Simulation summary

DD-r2SCANH with spin-orbit coupling gives HfNI in Pmmn a calculated energy band gap of 3.02 eV.